compound; system; functional; remark; ⁶⁹Ga isotropic hyperfine coupling constant [MHz]; principal hyperfine parameter Aii(⁶⁹Ga), smallest by absolute value [MHz]; intermediate-magnitude ⁶⁹Ga A-tensor principal component [MHz]; largest-magnitude principal value of the ⁶⁹Ga hyperfine tensor [MHz]
amorphous InGaZnO4 (cooled at 3 K/ps); "Ga atom (neighbours O at 1.82, 1.85 and 1.87 Å; nearest metal Zn at 3.04 Å; 1.8 Å from the defect) with the most spin in its sphere at an O vacancy (charge +1; the missing O was bonded to 1 In and 2 Ga; nearest metals Ga at 1.8 Å, Ga at 2.0 Å, In at 2.5 Å, In at 3.2 Å and Ga at 3.7 Å)"; r2SCAN meta-GGA; "not checked against measurements; a learned potential made the glass; this method's Ga and In couplings were 30 to 70% too small in two measured radicals; the isotropic part lacks core polarization; this form is never the stable one in HSE06"; 1009; 955; 956; 1116
amorphous In-Ga oxide (In:Ga = 1:5); "Ga atom (neighbours O at 1.87, 1.88 and 1.88 Å; nearest metal Ga at 3.12 Å; 1.55 Å from the defect) with the most spin in its sphere at an O vacancy (charge +1; the missing O was bonded to 3 Ga; nearest metals Ga at 1.5 Å, Ga at 2.4 Å, Ga at 2.7 Å, Ga at 2.8 Å and Ga at 3.1 Å)"; HSE06 on r2SCAN geometries; "not checked against measurements; a learned potential made the glass; it may ionize in a larger cell; this method's Ga and In couplings were 30 to 70% too small in two measured radicals; the isotropic part lacks core polarization; this form is never the stable one in HSE06"; 3647; 3583; 3584; 3775
amorphous Ga-Zn oxide (Ga:Zn = 1:1); "Ga atom (neighbours O at 1.84, 1.84, 1.85 and 1.95 Å; H at 1.96 Å; nearest metal Zn at 2.84 Å; 1.96 Å from the defect) at an O vacancy holding one H (charge 0; as H on metal; the missing O was bonded to 1 Ga and 2 Zn; nearest metals Ga at 1.6 Å, Zn at 1.7 Å, Zn at 2.3 Å, Ga at 3.2 Å and Ga at 3.4 Å)"; LAK on r2SCAN geometries; "not checked against measurements; a learned potential made the glass; the isotropic part lacks core polarization; this form is never the stable one in HSE06"; -20.4; -16.1; -22.2; -23.1
amorphous oxide of In and Ga in the atomic ratio 1:2; "Ga atom (neighbours O at 1.86, 1.87, 1.88, 1.94 and 2.35 Å; nearest metal Ga at 3.10 Å; 2.8 Å from the defect) at interstitial H (charge 0; as H on metal; nearest metals Ga at 2.0 Å, Ga at 2.7 Å, Ga at 2.8 Å, Ga at 3.0 Å and Ga at 3.1 Å)"; LAK on r2SCAN geometries; "a learned potential made the glass; the isotropic part lacks core polarization; this form is never the stable one in HSE06"; -21.1; -19.7; -21.7; -21.9
amorphous Ga2O3; "Ga atom (neighbours O at 1.84, 1.86 and 1.89 Å; H at 1.81 Å; nearest metal Ga at 2.73 Å; 1.75 Å from the defect) at an O vacancy holding one H (charge 0; as H on metal; the missing O was bonded to 3 Ga; nearest metals Ga at 1.7 Å, Ga at 1.8 Å, Ga at 1.9 Å, Ga at 3.3 Å and Ga at 3.3 Å)"; LAK on r2SCAN geometries; "not checked against measurements; a learned potential made the glass; the isotropic part lacks core polarization; this form is never the stable one in HSE06"; 282; 257; 258; 330
amorphous indium gallium zinc oxide with an atomic ratio of In:Ga:Zn = 1:3:6; "Ga atom (neighbours O at 1.83, 1.92, 1.92 and 2.12 Å; nearest metal In at 2.94 Å; 1.5 Å from the defect) at an O vacancy (charge +1; the missing O was bonded to 2 Ga and 1 Zn; nearest metals Ga at 1.5 Å, Ga at 1.6 Å, Zn at 3.0 Å, Zn at 3.1 Å and Zn at 3.5 Å)"; LAK on r2SCAN geometries; "not checked against measurements; a learned potential made the glass; the isotropic part lacks core polarization; this form is never the stable one in HSE06"; 626; 596; 597; 686
amorphous indium gallium zinc oxide with an atomic ratio of In:Ga:Zn = 3:1:2; "Ga atom (neighbours O at 1.80, 1.87 and 1.88 Å; H at 1.67 Å; nearest metal Zn at 3.04 Å; 1.67 Å from the defect) at an O vacancy holding one H (charge 0; as H on metal; the missing O was bonded to 3 In and 1 Ga; nearest metals In at 2.0 Å, Ga at 2.1 Å, In at 2.2 Å, In at 2.3 Å and Zn at 3.2 Å)"; HSE06 on r2SCAN geometries; "not checked against measurements; a learned potential made the glass; it may ionize in a larger cell; this method's Ga and In couplings were 30 to 70% too small in two measured radicals; the isotropic part lacks core polarization; this form is never the stable one in HSE06"; 201; 184; 185; 234
amorphous oxide of Ga and Zn in the atomic ratio 1:2; "Ga atom (neighbours O at 1.81, 1.86 and 1.87 Å; nearest metal Ga at 2.88 Å; 1.9 Å from the defect) at an O vacancy (charge +1; the missing O was bonded to 3 Ga; nearest metals Ga at 1.6 Å, Ga at 1.9 Å, Ga at 2.4 Å, Zn at 3.5 Å and Zn at 3.7 Å)"; LAK on r2SCAN geometries; "not checked against measurements; a learned potential made the glass; the isotropic part lacks core polarization; this form is never the stable one in HSE06"; 833; 775; 779; 947
amorphous indium gallium zinc oxide with an atomic ratio of In:Ga:Zn = 1:4:1; "Ga atom (neighbours O at 1.78, 1.82 and 1.83 Å; nearest metal Ga at 3.18 Å; 2.06 Å from the defect) at an O vacancy (charge +1; the missing O was bonded to 3 Ga; nearest metals Ga at 1.7 Å, Ga at 2.1 Å, Ga at 2.4 Å, Ga at 3.4 Å and In at 3.6 Å)"; r2SCAN meta-GGA; "not checked against measurements; a learned potential made the glass; this method's Ga and In couplings were 30 to 70% too small in two measured radicals; the isotropic part lacks core polarization; this form is never the stable one in HSE06"; 858; 817; 818; 937
amorphous oxide of Ga and Zn in the atomic ratio 5:1; "Ga atom (neighbours O at 1.89, 1.89 and 1.91 Å; H at 1.84 Å; nearest metal Ga at 2.63 Å; 1.7 Å from the defect) at an O vacancy holding one H (charge 0; as H on metal; the missing O was bonded to 3 Ga; nearest metals Ga at 1.7 Å, Ga at 1.9 Å, Ga at 2.1 Å, Ga at 3.4 Å and Ga at 3.5 Å)"; LAK on r2SCAN geometries; "not checked against measurements; a learned potential made the glass; it may ionize in a larger cell; the isotropic part lacks core polarization; this form is never the stable one in HSE06"; 818; 780; 786; 887
amorphous indium gallium zinc oxide with an atomic ratio of In:Ga:Zn = 1:3:2; "Ga atom (neighbours O at 1.87, 1.88 and 1.89 Å; nearest metal Zn at 2.90 Å; 1.75 Å from the defect) with the most spin in its sphere at an O vacancy (charge +1; the missing O was bonded to 2 Ga and 2 Zn; nearest metals Zn at 1.6 Å, Ga at 1.8 Å, Ga at 2.3 Å, Zn at 2.4 Å and Ga at 3.4 Å)"; r2SCAN meta-GGA; "not checked against measurements; a learned potential made the glass; this method's Ga and In couplings were 30 to 70% too small in two measured radicals; the isotropic part lacks core polarization; this form is never the stable one in HSE06"; 2212; 2147; 2151; 2338
amorphous indium gallium zinc oxide with an atomic ratio of In:Ga:Zn = 1:2:1; "Ga atom (neighbours O at 1.80, 1.87 and 1.92 Å; H at 1.58 Å; nearest metal Zn at 2.93 Å; 1.58 Å from the defect) at an O vacancy holding one H (charge 0; as H on metal; the missing O was bonded to 3 In and 1 Ga; nearest metals Ga at 2.2 Å, In at 2.4 Å, In at 2.5 Å, In at 2.6 Å and Zn at 3.1 Å)"; HSE06 on r2SCAN geometries; "not checked against measurements; a learned potential made the glass; it may ionize in a larger cell; this method's Ga and In couplings were 30 to 70% too small in two measured radicals; the isotropic part lacks core polarization; this form is never the stable one in HSE06"; 66.9; 61.7; 62.2; 76.7